DFT results

With r²SCAN+rVV10, we obtain for wurtzite ZnO with Ti on 4.17% of the cation sites and compensating vacancies on 4.17% of the cation sites (stress-free, one quasi-random Zn44Ti2O48 cell, lowest unconstrained path found for polarization reversal in 48 formula units) a V/N<sub>cation</sub> at the transition state of 23.91 Å³, a c/a ratio at the transition state of 1.598 and a calculated electronic band gap (at the transition state) of 1.37 eV.
With r²SCAN+rVV10, we obtain for HfO<sub>2</sub>:Y (Pca2₁, 12.5% cation-site substitution, 3.12% of O sites vacant for charge balance) ((001) film at -2% biaxial strain, one quasi-random Hf28Y4O62 cell) a V per cation of 32.97 Å³, an average anion off-centering along the polar direction, relative to the fluorite sites of 0.243 Å and an average in-plane normal stress, (σ<sub>1</sub> + σ<sub>2</sub>)/2, tension positive of -9.4 GPa.
With r²SCAN+rVV10, we obtain for Zn/Ti co-substituted wurtzite AlN with cation-site fractions of 8.33% Zn and 8.33% Ti ((0001) film at -3% biaxial strain, one quasi-random Al40Zn4Ti4N48 cell, lowest unconstrained path found for polarization reversal in 48 formula units) a V/N<sub>cation</sub> at the transition state of 20.92 Å³, a c/a ratio at the transition state of 1.714 and a calculated electronic band gap (at the transition state) of 1.74 eV.
With r²SCAN+rVV10, we obtain for t-phase Hf<sub>0.5</sub>Zr<sub>0.5</sub>O<sub>2</sub> (space group P42/nmc) with 12.5 cation% Sc and 6.25 cation% Mo (stress-free, one quasi-random Hf13Zr13Sc4Mo2O64 cell) a V per cation of 33.21 Å³.